Q: What does r²SCAN+rVV10//rev-vdW-DF2 give for the reaction Ni(EtCp)2(g) + 2/3 Si3H8(g) → NiSi2(s) + EtCpH(g) + cyclo[C(CHCH3)CHCHCHCH](g) + 8/3 H2(g) (EtCpH: 1-ethylcyclopentadiene) (remark: this method missed its lab check, putting depositions too far uphill)?
A: The electronic reaction energy ΔEr is -0.81 eV, the Gibbs free energy change at 200 °C for gaseous reactants and products each at 1 bar is -2.62 eV, the Gibbs free energy change at 300 °C for gaseous reactants and products each at 1 bar is -2.96 eV and the Gibbs free energy change at 400 °C for gaseous reactants and products each at 1 bar is -3.30 eV.

Q: What does RPBE//rev-vdW-DF2 give for the reaction Ir(hfac)(CO)2(g) + CH3OH(g) + 7/2 O2(g) → Ir(s) + 3 CF2O(g) + 3 CO2(g) + 2 CO(g) + 3/2 H2(g) + H2O(g) (hfac: hexafluoroacetylacetonate) (remark: this method missed its lab check, putting depositions too far uphill)?
A: The electronic reaction energy ΔEr is -12.92 eV, the Gibbs free energy change at 200 °C for gaseous reactants and products each at 1 bar is -16.82 eV, the Gibbs free energy change at 300 °C for gaseous reactants and products each at 1 bar is -17.53 eV and the Gibbs free energy change at 400 °C for gaseous reactants and products each at 1 bar is -18.25 eV.

Q: What does RPBE//rev-vdW-DF2 give for the reaction Ru(CH2CHCHCH2)(PhEt)(g) → Ru(s) + cyclo[C(CHCH2)CHCHCHCHCH](g) + 2 C2H4(g) (PhEt: ethylbenzene) (remark: this method missed its lab check, putting depositions too far uphill)?
A: The electronic reaction energy ΔEr is 0.05 eV, the Gibbs free energy change at 200 °C for gaseous reactants and products each at 1 bar is -1.78 eV, the Gibbs free energy change at 300 °C for gaseous reactants and products each at 1 bar is -2.13 eV and the Gibbs free energy change at 400 °C for gaseous reactants and products each at 1 bar is -2.47 eV.

Q: What does RPBE//rev-vdW-DF2 give for the reaction 2 Ni(dmap)2(g) + 4 SiHCl3(g) → Ni2Si(s) + 4 CH3N(CH3)CH2C(CH3)O(g) + 3 SiCl4(g) + 4 H2(g) (dmap: 1-dimethylamino-2-propoxide) (remark: this method missed its lab check, putting depositions too far uphill)?
A: The electronic reaction energy ΔEr is -0.91 eV, the Gibbs free energy change at 200 °C for gaseous reactants and products each at 1 bar is -5.68 eV, the Gibbs free energy change at 300 °C for gaseous reactants and products each at 1 bar is -6.53 eV and the Gibbs free energy change at 400 °C for gaseous reactants and products each at 1 bar is -7.37 eV.

Task: estimate the optB88-vdW//rev-vdW-DF2 result for the deposition of W(s) from WCl₅(g) and 5/4 N₂H₄(g), releasing 5/4 N₂(g) and 5 HCl(g) (remark: this method missed its lab check, putting depositions too far uphill).
Answer: electronic reaction energy ΔEr 0.65 eV, Gibbs free energy change at 200 °C for gaseous reactants and products each at 1 bar -2.44 eV, Gibbs free energy change at 300 °C for gaseous reactants and products each at 1 bar -2.95 eV and Gibbs free energy change at 400 °C for gaseous reactants and products each at 1 bar -3.48 eV

Task: estimate the optB88-vdW//rev-vdW-DF2 result for the overall reaction ScI₃(g) + (5/4) Si₂H₆(g) = ScSi(s) + (3/2) SiI₂(g) + (15/4) H₂(g) (remark: this method missed its lab check, putting depositions too far uphill).
Answer: electronic reaction energy ΔEr 2.03 eV, Gibbs free energy change at 200 °C for gaseous reactants and products each at 1 bar 0.33 eV, Gibbs free energy change at 300 °C for gaseous reactants and products each at 1 bar 0.02 eV and Gibbs free energy change at 400 °C for gaseous reactants and products each at 1 bar -0.30 eV

Task: estimate the r²SCAN+rVV10//rev-vdW-DF2 result for the reaction 5 Ti(CH3)2Cp2(g) + 13 SiH3N(CH3)2(g) → Ti5Si3(s) + 10 cyclo[CH(SiH3)CHCHCHCH](g) + 13 CH3NCH2(g) + 5 C2H4(g) + 16 H2(g) (remark: this method missed its lab check, putting depositions too far uphill).
Answer: electronic reaction energy ΔEr 31.10 eV, Gibbs free energy change at 200 °C for gaseous reactants and products each at 1 bar 10.22 eV, Gibbs free energy change at 300 °C for gaseous reactants and products each at 1 bar 6.62 eV and Gibbs free energy change at 400 °C for gaseous reactants and products each at 1 bar 3.00 eV

Task: estimate the rev-vdW-DF2 result for the net reaction TiF₄(g) + 2Si₂Cl₆(g) + 6H₂(g) = TiSi₂(s) + 2SiF₂(g) + 12HCl(g) (remark: this method missed its lab check, putting depositions too far uphill).
Answer: electronic reaction energy ΔEr 10.92 eV, Gibbs free energy change at 200 °C for gaseous reactants and products each at 1 bar 7.04 eV, Gibbs free energy change at 300 °C for gaseous reactants and products each at 1 bar 6.26 eV and Gibbs free energy change at 400 °C for gaseous reactants and products each at 1 bar 5.49 eV

Task: estimate the r²SCAN+rVV10//rev-vdW-DF2 result for the reaction Co(acac)2(g) + 2 SiH2I2(g) → CoSi2(s) + 3/2 CH3CCC(CH3)O(g) + 5/2 CO(g) + 5/2 H2(g) + 4 HI(g) (acac: acetylacetonate) (remark: this method missed its lab check, putting depositions too far uphill).
Answer: electronic reaction energy ΔEr 8.94 eV, Gibbs free energy change at 200 °C for gaseous reactants and products each at 1 bar 2.73 eV, Gibbs free energy change at 300 °C for gaseous reactants and products each at 1 bar 1.64 eV and Gibbs free energy change at 400 °C for gaseous reactants and products each at 1 bar 0.54 eV

Task: estimate the optB88-vdW//rev-vdW-DF2 result for the reaction MoH2Cp2(g) + 3 SiH2I2(g) → MoSi2(s) + SiI2(g) + 5 C2H2(g) + 2 H2(g) + 4 HI(g) (remark: this method missed its lab check, putting depositions too far uphill).
Answer: electronic reaction energy ΔEr 12.97 eV, Gibbs free energy change at 200 °C for gaseous reactants and products each at 1 bar 6.62 eV, Gibbs free energy change at 300 °C for gaseous reactants and products each at 1 bar 5.45 eV and Gibbs free energy change at 400 °C for gaseous reactants and products each at 1 bar 4.27 eV

Q: What does optB88-vdW//rev-vdW-DF2 give for Ni(CH₂CHCH₂)₂ (g) + 17 O₃ (g) = Ni (s) + 6 CO₂ (g) + 17 O₂ (g) + 5 H₂O (g) (remark: this method missed its lab check, putting depositions too far uphill)?
A: The electronic reaction energy ΔEr is -59.76 eV, the Gibbs free energy change at 200 °C for gaseous reactants and products each at 1 bar is -66.19 eV, the Gibbs free energy change at 300 °C for gaseous reactants and products each at 1 bar is -67.61 eV and the Gibbs free energy change at 400 °C for gaseous reactants and products each at 1 bar is -68.99 eV.

Q: What does rev-vdW-DF2 give for the reaction 1/2 [RuCl2(CO)3]2(g) + 7 AlH3(N(CH3)3)(g) → RuAl6(s) + AlHCl2(g) + 7 N(CH3)3(g) + 3 CO(g) + 10 H2(g) (remark: this method missed its lab check, putting depositions too far uphill)?
A: The electronic reaction energy ΔEr is -0.59 eV, the Gibbs free energy change at 200 °C for gaseous reactants and products each at 1 bar is -9.38 eV, the Gibbs free energy change at 300 °C for gaseous reactants and products each at 1 bar is -11.07 eV and the Gibbs free energy change at 400 °C for gaseous reactants and products each at 1 bar is -12.77 eV.